DFT results

r2SCAN ΔSCF gives a Zn atom (neighbours O at 1.95, 1.98 and 1.99 Å; H at 1.67 Å; nearest metal Zn at 3.00 Å; 1.67 Å from the defect) at an O vacancy holding one H (charge +1; as H on metal; the missing O was bonded to 1 In and 3 Zn; nearest metals Zn at 1.9 Å, Zn at 2.0 Å, In at 2.3 Å, Zn at 2.6 Å and Zn at 3.4 Å) in amorphous indium zinc oxide with an atomic In:Zn ratio of 1:2 (remark: not checked against measurements; a learned potential made the glass; without the cell's charged background, about 0.2 eV higher per unit of positive charge) a core-level Zn 2p binding-energy shift (relative to its element's mean in the defect-free film) of 0.27 eV.

HSE06 ΔSCF predicts that an Al atom (bonded to 4 O at 1.72 to 1.85 Å; 2.2 Å from the defect's centre; 2.2 Å into the amorphous Al2O3 from the interface) at an O vacancy (charge +2; 2.1 Å into the amorphous Al2O3 from the interface) in a stack of a-Al2O3-coated a-In3GaZn2O8 (remark: atoms' shifts narrowly missed their lab check; one small model of the interface; includes a wider rearrangement of the stack; atoms move off their sites; the frozen core made Al's shifts 12% off in test molecules) has a core-level Al 2p binding-energy shift (relative to the same atom without the defect) of 1.53 eV.

optB88-vdW//rev-vdW-DF2 predicts that MoOI surface species on a Mo5Si3(110) slab with silicon termination (remark: the same calculation in rev-vdW-DF2 missed its lab check) has an adsorption energy (negative if bound) of -5.34 eV and a formation energy (against Mo(s), HI(g), H2O(g) and H2(g)) of -2.18 eV.

RPBE//rev-vdW-DF2 predicts that bond cleavage in adsorbed SiH3N(CH3)2 yielding SiH2N(CH3)2* + H* on the Mo/Si termination of tetragonal MoSi2(110) has an activation barrier from the adsorbed reactant of 0.26 eV and an energy of the transition state relative to the gas-phase reactant of -0.28 eV.

r2SCAN+rVV10//rev-vdW-DF2 predicts that Co(tmeda)Cl adsorbed on Co/Si-terminated CoSi2(110) (tmeda: tetramethylethylenediamine) (remark: the same calculation in rev-vdW-DF2 missed its lab check; some starts fell apart, so it may be short-lived) has a formation energy (against Co(s), CH4(g), NH3(g), HCl(g) and H2(g)) of 3.65 eV.

RPBE//r2SCAN+rVV10 predicts that the reaction O-SiH(NMe2)2* + MeOH → O-SiH(NMe2)(OMe)* + HNMe2 (co-reactant's ligand exchange; following O-H* + SiH(NMe2)3 → O-SiH(NMe2)2* + HNMe2; the grafted Si is bonded to one O of the surface) on (101) surface of α-cristobalite SiO2 with 4.9 Q³ silanols per nm² (lateral cell size 1.63 nm²) (remark: r2SCAN+rVV10 missed its lab check on barriers) has an activation barrier (from the adsorbed state) of 1.00 eV, a transition-state energy (relative to the separated reactants) of 0.74 eV and a reverse barrier (from the adsorbed products) of 1.22 eV.

LAK on r2SCAN geometries predicts that a Ga atom (bonded to 4 O at 1.78 to 1.87 Å) in amorphous 1:2:1 indium-gallium-zinc oxide (quenched structure 5, no defects) (remark: such values missed their lab check; a learned potential made the glass) has a quadrupole coupling C_Q of ⁷¹Ga of 19.1 MHz.

LAK ΔSCF on r2SCAN geometries predicts that a Ga atom (neighbours O at 1.87, 1.92, 1.98 and 2.13 Å; H at 1.63 Å; nearest metal Ga at 3.11 Å; 1.63 Å from the defect) at interstitial H (charge -1; as H on metal; nearest metals Ga at 1.6 Å, Ga at 2.0 Å, Ga at 2.9 Å, Ga at 3.0 Å and In at 3.1 Å) in amorphous indium gallium oxide with an atomic In:Ga ratio of 1:2 (remark: not checked against measurements; a learned potential made the glass; usually not the lowest form at this charge; without the cell's charged background, about 0.2 eV higher per unit of positive charge) has a core-level Ga 2p binding-energy shift (relative to its element's mean in the defect-free film) of -0.43 eV.

DFT (r2SCAN) predicts that interstitial tantalum in monoclinic HfO2 (charge state +3) (remark: the ground state's spin is unsure) has a Bader charge of Hf (one atom 3.0 Å from the defect's centre) of 2.60 e, a Bader charge of Hf (one atom 3.1 Å from the defect's centre) of 2.62 e, a Bader charge of Hf (one atom 3.3 Å from the defect's centre) of 2.66 e, a Bader charge of O (mean over 2 atoms 3.3 Å from the defect's centre) of -1.35 e and a Bader charge of O (one atom 4.7 Å from the defect's centre) of -1.30 e.

rev-vdW-DF2 gives the band of the antisymmetric C-H stretch of CH3 bonded to Sn (6 modes per cell) at the reacting site before the step O-SnMe3* + H2O → O-SnMe2(OH)* + CH4 (earlier: SnMe4 binds at O-H and loses Me as CH4) on a-InGaZnO4 with 6.9 surface OH sites per nm² (A_cell = 1.2 nm²) (remark: such values missed their lab check in r2SCAN+rVV10; one small patch, and a learned potential made the glass) a harmonic wavenumber (intensity-weighted mean) of 3048 cm-1.

HSE06-D3(BJ)//r2SCAN+rVV10 predicts that the etch step PF3(g) → F (on 1 Al) + PF2 (on 1 O) (PF3 breaking its P-F bond) on pristine amorphous Al2O3 (1.11 nm² slab model) (remark: not checked against measurements; one patch of a glass that a learned potential made) has an activation barrier (from the adsorbed state) of 0.09 eV, a transition-state energy (relative to the separated reactants) of -0.62 eV and a reverse barrier of 1.58 eV.

r2SCAN on HSE06 geometries gives B on N's site in BN [F-43m] (charge -1, spin 1/2, about C3v symmetry, nucleus: N with 4 B at 1.56 Å, 5.04 Å from the atom with the most spin, mean of 3 alike) a quadrupole coupling eQVzz/h of ¹⁴N of -0.11 MHz and a net spin on the atom (in its Voronoi cell) of 0.004 electrons.

r2SCAN+rVV10 predicts that the reaction H2O(g) → OH* + H* (dissociative adsorption; OH goes to the In atom and H to the N atom) at two bonded surface atoms (bare In and bare N) on bare InN(11-20) surface (lateral cell area of 1.40 nm²) has a O-In distance at the transition state (a bond that the reaction forms) of 2.22 Å, a H-N distance at the transition state (a bond that the reaction forms) of 1.36 Å, a O-H distance at the transition state (a bond that the reaction breaks) of 1.20 Å and a lower bound on the transition state's imaginary frequency of 1118 cm-1.

PBE0-D3(BJ) on r2SCAN+rVV10 geometries predicts that the reaction Ge-Se + HCl → Ge-Cl + H-Se of one molecule with one Ge-Se bond in GeSe in the amorphous state (a 2.43 Å bond chosen as representative, in a 104° Ge–Se–Ge bridge, with 2 Se and 1 Ge on the attacked Ge and 2 Ge on the leaving Se) (remark: the same calculation in r2SCAN+rVV10 missed its lab check on reaction energies; a learned potential made the glass; the attacked bond doesn't fully break) has a reaction energy (from the free gas and the empty glass, negative if favourable) of 0.56 eV.

PBEsol on HSE06 geometries predicts that F on O's site next to interstitial H in MgO [Fm-3m] (charge +1, spin 1/2, about C3v symmetry, nucleus: F with 1 H at 1.98 Å and 3 Mg at 2.05 Å, part of the defect, 1.98 Å from the atom with the most spin) (remark: this charge is never the stable one; in a test radical the isotropic part was over 25% off the all-electron value) has an isotropic ¹⁹F hyperfine coupling a of 559 MHz and an axial ¹⁹F hyperfine coupling b (A∥ = a + 2b) of 94.2 MHz.

HSE06+D3(BJ) gives the H interstitial near the amorphous Al2O3/monolayer MoS2 interface (1.0 Å deep in the amorphous Al2O3 measured from interface #1, number of bonds: 1 to O for charge +1 e, 1 to S for charge -1 e) (remark: one site in one model; its depth differs with its charge) a net spin moment (charge state -1) of 0.00 μB, a length of the H atom's shortest bond, to S (charge state -1) of 1.391 Å and an intrinsic atomic orbital (IAO) charge of the H atom (charge state -1) of 0.03 e.